Crystal; System; Functional; Remark; Transition-state energy (relative to the separated reactants) [eV]; Activation barrier (from the adsorbed state) [eV]
OH-terminated amorphous SiO2 (4.1 OH nm⁻²); "reaction O-[C4H12NSi]* + MoO2Br2 → O-MoOBr2(O[C4H12NSi])* at a full inhibitor layer of bis(dimethylamino)dimethylsilane (bound by SiMe2(NMe2)2 + H* → SiC4H12N* + C2H7N; 2.1 per nm²), less one molecule per cell,, 1.45 nm² cell"; HSE06-D3(BJ)//r2SCAN+rVV10; "not checked against measurements; an unconfirmed saddle; one patch of a glass that a learned potential made; the reference layer relaxed to a lower form; the slab has a lower form"; 0.94; 1.73